Calculated properties

## hexagonal Li<sub>3</sub>N (space group P6/mmm), ε<sub>biax</sub> = -3% in the (10-10) plane
PW91 results
calculated minimum direct energy gap: 1.541 eV

## trigonal ordered Ga<sub>0.5</sub>In<sub>0.5</sub>N (space group P3m1), under 0.5 GPa
GGA-PBE results
lowest zone-centre optic mode frequency (negative when imaginary): 105.5 cm^-1

## MnHI (space group P63/mmc)
GGA-PBEsol results
remark: doubtful
density of states within about 0.2 eV of the Fermi energy: 0.229 states/eV per atom
spin polarisation in the vicinity of the Fermi level: -42.57 %

## Ag5NiSn2 (space group Pmm2)
GGA-PBEsol results
remark: without LO-TO splitting
highest optical phonon frequency at Γ: 181 cm^-1

## rhombohedral TiTaC<sub>2</sub> (space group R-3m)
GGA-PBE results
remark: doubtful: it includes the strain energy of another functional's geometry
formation energy: -0.82 eV per atom

## hexagonal ordered Sn<sub>1.5</sub>Ge<sub>1.5</sub>N<sub>4</sub> (space group P-6), ε<sub>biax</sub> = +1% in the (0001) plane
GGA-PBE results
lattice strain perpendicular to the (0001) planes: -0.320 %

## B1 CsI, ε<sub>biax</sub> = +3% in the (001) plane
GGA-PBEsol results
lowest zone-centre optic mode frequency (negative when imaginary): 46.68 cm^-1

## cubic CaHfO<sub>3</sub>, under 1.5 GPa
GW (G0W0 from PBE) results
calculated minimum direct energy gap: 5.632 eV